DFT results

Hf₆ReW₂Pt₃ (Cmmm, no. 65)
functional: PBEsol
theoretical energy gap: 0.00 eV

Ta₂Pd₃ (I4/mmm, no. 139)
functional: HSEsol
theoretical energy gap: 0.00 eV

Hf₃S₄SeTe (Cm, no. 8), two-dimensional crystal, 1 monolayer
functional: HSE06+D3
theoretical energy gap: 0.78 eV

MgSc₃In₂, (110) thin film, approximately 8 Å thick
functional: HSE06
theoretical energy gap: 0.00 eV